{"compound": "In3Ta2", "space_group": "P4/m, no. 83", "method": "PBEsol", "DOS within ~0.2 eV of E_F [states/eV per atom]": 0.565, "isotropic shear modulus μ (Hill approximation) [GPa]": 46.05, "polycrystalline Young's modulus (Hill) [GPa]": 123.3, "elastic modulus C11 [GPa]": 192.0, "elastic modulus C12 [GPa]": 100.6, "elastic modulus C13 [GPa]": 96.69}
{"compound": "PtSnSe4", "space_group": "P-3m1, no. 164", "system": "[11-20] axis strained by +1.5%, remaining dimensions unchanged", "method": "PBE+D3(BJ)", "DOS within ~0.2 eV of E_F [states/eV per atom]": 0.173, "strain energy E_s [meV atom⁻¹]": 2.079, "uniaxial stress σ (positive in tension) [GPa]": 1.961}